{"compound": "clean In0.5Ga0.5As(110) surface", "system": "etch step CH2F2(g) → CH2F (on 1 As) + F (on 1 Ga) (CH2F2 breaking its C-F bond), A_cell = 1.46 nm²", "method": "rev-vdW-DF2//r2SCAN+rVV10", "remark": "not checked against measurements; the alloy is an ordered stand-in", "activation barrier (from the adsorbed state) [eV]": 0.81, "transition-state energy (relative to the separated reactants) [eV]": 0.51, "reverse barrier [eV]": 1.40, "overall barrier (largest rise from any state to a later one) [eV]": 0.81}
{"compound": "otherwise hydrogen-terminated Si(110) surface", "system": "reaction Ge2H5* + H* → GeH2* + GeH4(g) (elimination from an adsorbed fragment; the group's GeH3 leaves with the other site's H, and its Ge atom bonds to that site) at two bonded surface atoms (Si-Ge2H5 and Si-H), A_cell = 1.25 nm²", "method": "rev-vdW-DF2//r2SCAN+rVV10", "remark": "not checked against measurements; a higher saddle may lie on the way; the saddle covers only part of the step", "activation barrier [eV]": 2.48, "reverse barrier (from the adsorbed products) [eV]": 0.86}
{"compound": "non-crystalline SiO2 bearing 4.1 surface OH groups per nm²", "system": "reaction (O)2Si(OEt)2* + H2O → (O)2Si(OH)(OEt)* + EtOH (co-reactant's ligand exchange; following O-H* + Si(OEt)4 → O-Si(OEt)3* + EtOH and then O-H* + O-Si(OEt)3* → (O)2Si(OEt)2* + EtOH; the grafted Si is bonded to two O of the surface), A_cell = 1.45 nm²", "method": "r2SCAN+rVV10", "remark": "this method missed its lab check on barriers; one patch of a glass that a learned potential made", "activation barrier (from the adsorbed state) [eV]": 1.14, "transition-state energy (relative to the separated reactants) [eV]": 0.63, "reverse barrier (from the adsorbed products) [eV]": 1.08}
{"compound": "(110) face of germanium capped with hydrogen atoms", "system": "reaction GeH3SiH3(g) + H* → GeH3* + SiH4(g) (exchange with a surface group; the molecule's Ge atom gives one of its own H atoms to the leaving group, and takes the surface's) at a surface Ge atom, in-plane supercell area 1.36 nm²", "method": "r2SCAN+rVV10", "remark": "not checked against measurements", "activation barrier (from the adsorbed state) [eV]": 1.46, "transition-state energy (relative to the separated reactants) [eV]": 1.22, "reverse barrier (from the adsorbed products) [eV]": 1.72, "overall barrier (largest rise from any state to a later one, desorption included) [eV]": 1.46}